formula, symmetry, case, method, result
BiPS, Pnma, -, BEEF-vdW, DOS near EF (about ±0.4 eV) 0.112 states/eV per atom
Ca2Zn7Al, P-4m2, "neutral Zn vacancy (site 3 of 5), 30-atom cell", HSE06 hybrid DFT, DOS near EF (about ±0.4 eV) 0.420 states/eV per atom
WC-type MoN, P-6m2, -, revTPSS, DOS near EF (about ±0.4 eV) 0.567 states/eV per atom
Y5Sc3C2N2S4, Cm, -, HISS, "DOS near EF (about ±0.4 eV) 0.207 states/eV per atom; E_mix (ref. Y4CNS2 and Sc4CNS2, both P2/m) 34.49 meV/atom"
Pt5Pd3, R-3m, -, HSE06 hybrid DFT, DOS near EF (about ±0.4 eV) 1.207 states/eV per atom
V4Mo3Fe, P4/mmm, -, DFT (PBEsol), DOS near EF (about ±0.4 eV) 0.798 states/eV per atom; near-EF spin polarization 13.62 %; maximum site-projected spin moment 1.086 Bohr magnetons
Ti2Ru3Ga, P-3m1, -, r2SCAN meta-GGA, DOS near EF (about ±0.4 eV) 0.548 states/eV per atom
Mg3Y3CuSi2, P-62m, "neutral Mg-on-Si antisite defect (Mg(Si)), supercell size: 27 atoms", r²SCAN+SOC, DOS near EF (about ±0.4 eV) 0.407 states/eV per atom
Au3Sb2, R-3m, -, optB88-vdW, DOS near EF (about ±0.4 eV) 0.445 states/eV per atom
Au3In2Sn, P2_1/m, -, DFT (PBEsol), DOS near EF (about ±0.4 eV) 0.327 states/eV per atom
Y3PBi2, P-3m1, -, vdW-DF-cx, DOS near EF (about ±0.4 eV) 0.222 states/eV per atom
ordered Nb2In0.5Ga0.5B, P-6m2, "Zn dopant on a Ga site (Zn(Ga)), 1 of 4 replaced", DFT (PBEsol), DOS near EF (about ±0.4 eV) 0.343 states/eV per atom
Ca3Au9Sn2, C2/m, "Sc dopant on a Ca site (Sc(Ca)) (18-fold site), 1 of 6 replaced", DFT (PBEsol), DOS near EF (about ±0.4 eV) 0.397 states/eV per atom
CaRu6P4, P-6m2, "S substituting for P (9-fold site), 1 in 12", r2SCAN meta-GGA, DOS near EF (about ±0.4 eV) 0.500 states/eV per atom
SnTe, P-3m1, "neutral vacant Sn site (Va(Sn)), supercell size: 36 atoms", optPBE-vdW, DOS near EF (about ±0.4 eV) 0.252 states/eV per atom
B2 PdAl, Pm-3m, "Sn substituting for Pd, 12.5% Sn", HSE06 hybrid DFT, DOS near EF (about ±0.4 eV) 0.192 states/eV per atom